First-principles data

1. tantalum digermanide(0001) slab (No. 180), film 9.0 angstroms in thickness: DFT (PBEsol) surface energy 2.06 J/m2
2. Ag3Pt(100) slab (No. 139), film 8.1 angstroms in thickness: DFT-LDA (remark: doubtful: it includes the strain energy of another functional's geometry) surface energy 1.53 J/m2
3. InMgZr2(100) slab (No. 139), film 4.4 angstroms in thickness: r²SCAN+SOC (remark: doubtful: it includes the strain energy of another functional's geometry) surface energy 1.43 J/m2
4. Cd2HgS2Se(100) slab (No. 36), film 6.3 angstroms in thickness: DFT (r2SCAN) surface energy 0.42 J/m2
5. O5Sc2Sr2(010) slab (No. 12), film 8.2 angstroms in thickness: HISS (remark: doubtful: it includes the strain energy of another functional's geometry) surface energy 1.09 J/m2
6. InZn5Zr6(001) slab (No. 71), film 19.6 angstroms in thickness: r²SCAN+SOC (remark: doubtful: it includes the strain energy of another functional's geometry) surface energy 1.78 J/m2
7. In2Ir3V(110) slab (No. 123), film 4.1 angstroms in thickness: DFT-LDA (remark: doubtful: it includes the strain energy of another functional's geometry) surface energy 2.15 J/m2
8. Ni2AuAgSn4 (C2/m), (010) surface, 8.2 Å film: DFT-LDA (remark: doubtful: it includes the strain energy of another functional's geometry) surface energy 1.33 J/m2
9. Ag2AsS4Tl(001) slab (No. 23), film 12.1 angstroms in thickness: DFT (PBEsol) surface energy 0.17 J/m2
10. MgS3Zn2(010) slab (No. 44), film 11.6 angstroms in thickness: OFR2 (remark: doubtful: it includes the strain energy of another functional's geometry) surface energy 0.54 J/m2
11. GeNbPt(11-20) slab (No. 187), film 6.5 angstroms in thickness: hybrid DFT (HSE06) (remark: doubtful: it includes the strain energy of another functional's geometry) surface energy 1.79 J/m2
12. CN4Zr5(010) slab (No. 71), film 9.1 angstroms in thickness: DFT (r2SCAN) surface energy 1.57 J/m2
13. Al3IrTa2(10-10) slab (No. 194), film 13.3 angstroms in thickness: DFT (r2SCAN) surface energy 2.03 J/m2
14. Cu2Hf2Pd(100) slab (No. 127), film 3.4 angstroms in thickness: r²SCAN+D3(BJ)-ATM surface energy 2.15 J/m2
15. AuIn4Ni(101) slab (No. 123), film 7.3 angstroms in thickness: hybrid DFT (HSE06) (remark: doubtful: it includes the strain energy of another functional's geometry) surface energy 0.78 J/m2
16. GaMg4Sn5(110) slab (No. 123), film 4.7 angstroms in thickness: DFT (PBEsol) surface energy 0.57 J/m2